First-principles data

## tetragonal CsIr2BiSb (I4mm, no. 107)
DFT (r2SCAN) results
net magnetization: 0.00 μ_B/atom

## cubic ZrMnCoPt (F-43m, no. 216)
DFT (r2SCAN) results
net magnetization: 1.50 μ_B/atom

## B2H6 (P21/c)
r2SCAN+D4 results
net magnetization: 0.00 μ_B/atom

## monoclinic BiF5 (C2/c, no. 15)
r2SCAN+D4 results
net magnetization: 0.00 μ_B/atom

## TiF4 (Pmmn)
r2SCAN+rVV10 results
net magnetization: 0.00 μ_B/atom

## rhombohedral Ti2CuBe3 (R-3m, no. 166)
DFT (PBEsol) results
net magnetization: 0.35 μ_B/atom
measured: TiBe1.5Cu0.5 (alloy, Fd-3m): saturation moment per atom = 0.08 μB (from spontaneous magnetization)

## rhombohedral WO3 (R3c, no. 161)
DFT (r2SCAN) results
net magnetization: 0.00 μ_B/atom

## tetragonal EuMg2Ge2 (P4/mmm, no. 123)
DFT (r2SCAN) results
net magnetization: 0.00 μ_B/atom

## orthorhombic ScMgGe (Pnma, no. 62)
DFT (r2SCAN) results
net magnetization: 0.14 μ_B/atom

## EuBi2O4Cl (P4/mmm)
DFT (PBE) results
net magnetization: 0.00 μ_B/atom

## tetragonal RbCoMn2O4 (I-4, no. 82)
DFT (r2SCAN) results
net magnetization: 0.75 μ_B/atom

## orthorhombic AcTh2PS4 (Pna2_1, no. 33)
r2SCAN+rVV10 results
net magnetization: 0.00 μ_B/atom

## Rb2O (P-3m1)
r2SCAN+rVV10 results
net magnetization: 0.00 μ_B/atom

## hexagonal YNiIr4 (P-6m2, no. 187)
DFT (r2SCAN) results
net magnetization: 0.00 μ_B/atom

## CsLi2TaS4 (Ama2)
DFT (PBE) results
net magnetization: 0.00 μ_B/atom

## monoclinic Zr6O (C2/m, no. 12)
DFT (r2SCAN) results
net magnetization: 0.00 μ_B/atom

## tetragonal Mo2ReC2 (I4/mmm, no. 139)
DFT (PBE) results
net magnetization: 0.00 μ_B/atom

## tetragonal Mg2Ir2Sn (P4/mbm, no. 127)
DFT (r2SCAN) results
net magnetization: 0.00 μ_B/atom

## HgSiS3 (F222)
DFT (PBE) results
net magnetization: 0.00 μ_B/atom

## tetragonal LaPtAl4Si2 (P4/mmm, no. 123)
DFT (PBE) results
net magnetization: 0.00 μ_B/atom

## orthorhombic TaReS2I2 (Imm2, no. 44)
r2SCAN+rVV10 results
net magnetization: 0.00 μ_B/atom

## monoclinic Ba2B7O8N3 (C2, no. 5)
DFT (r2SCAN) results
net magnetization: 0.00 μ_B/atom

## rhombohedral NaInS2 (R-3m, no. 166)
DFT (r2SCAN) results
net magnetization: 0.00 μ_B/atom

## rhombohedral Sc2CF2 (R-3m, no. 166)
DFT (r2SCAN) results
net magnetization: 0.00 μ_B/atom